{"compound": "VPd3", "space_group": "P63/mmc", "method": "PBEsol+SOC", "density of states within about 0.2 eV of the Fermi energy [states/eV per atom]": 0.921, "maximum local spin moment [μB]": 1.177, "maximum absolute m_orb over all atomic sites [μB]": 0.005}
{"compound": "Zr3Se2", "space_group": "I4/mmm", "system": "at 3 GPa", "method": "r²SCAN+D3(BJ)", "density of states within about 0.2 eV of the Fermi energy [states/eV per atom]": 0.348}
{"compound": "ScPtCuTl", "space_group": "F-43m", "method": "HSE", "density of states within about 0.2 eV of the Fermi energy [states/eV per atom]": 0.395, "avg. Fermi velocity vF [10⁵ m/s]": 7.335}
{"compound": "ZrNbGe", "space_group": "P4/nmm", "method": "LDA", "density of states within about 0.2 eV of the Fermi energy [states/eV per atom]": 0.414}
{"compound": "ScHfAu4Si2", "space_group": "Amm2", "system": "(001) plane strained biaxially by -1.6%", "method": "optB88-vdW", "density of states within about 0.2 eV of the Fermi energy [states/eV per atom]": 0.282}
{"compound": "ZrMnCoSn", "space_group": "F-43m", "method": "BEEF-vdW", "density of states within about 0.2 eV of the Fermi energy [states/eV per atom]": 0.256, "avg. Fermi velocity vF [10⁵ m/s]": 1.483, "Voigt–Reuss–Hill shear modulus [GPa]": 89.84, "Young's modulus (Voigt–Reuss–Hill average) [GPa]": 227.1, "elastic modulus C11 [GPa]": 281.3, "elastic modulus C12 [GPa]": 99.95}
{"compound": "V5Ge", "space_group": "Cmmm", "system": "-0.75% biaxial strain in the (100) plane", "method": "mBEEF", "density of states within about 0.2 eV of the Fermi energy [states/eV per atom]": 0.851}
{"compound": "HfZr3Mo2Si4", "space_group": "Amm2", "system": "(001) plane strained biaxially by -1%", "method": "r²SCAN+SOC", "density of states within about 0.2 eV of the Fermi energy [states/eV per atom]": 0.314}
{"compound": "FeV2S6", "space_group": "C2/m", "method": "optPBE-vdW", "remark": "doubtful", "density of states within about 0.2 eV of the Fermi energy [states/eV per atom]": 0.388}
{"compound": "CaSr3Pd", "space_group": "I4mm", "system": "using the BaSr3Pd cell parameters", "method": "HSE", "density of states within about 0.2 eV of the Fermi energy [states/eV per atom]": 0.697}
{"compound": "Hf2SC MAX phase", "method": "LDA", "density of states within about 0.2 eV of the Fermi energy [states/eV per atom]": 0.166}
{"compound": "L10 PdHg", "system": "shear strain of +1.5% between the [100] and [001] directions", "method": "GGA-PBEsol", "density of states within about 0.2 eV of the Fermi energy [states/eV per atom]": 0.267, "avg. Fermi velocity vF [10⁵ m/s]": 10.02, "E_strain [meV/atom]": 0.960, "stress in shear [GPa]": 1.131}
{"compound": "AgCu2AsSe4", "space_group": "P-42m", "method": "HSE", "density of states within about 0.2 eV of the Fermi energy [states/eV per atom]": 0.424}
{"compound": "Au3Ag7", "space_group": "C2/m", "method": "HISS", "density of states within about 0.2 eV of the Fermi energy [states/eV per atom]": 0.218}
{"compound": "BaZnGa2In", "space_group": "I-4m2", "method": "HSE", "density of states within about 0.2 eV of the Fermi energy [states/eV per atom]": 0.255}
{"compound": "Gd2MoO2", "space_group": "I4/mmm", "system": "under uniaxial strain of +2% in the [001] direction, other dimensions fixed", "method": "r²SCAN", "density of states within about 0.2 eV of the Fermi energy [states/eV per atom]": 0.135, "degree of spin polarisation around EF [%]": -46.52, "maximum local spin moment [μB]": 6.782}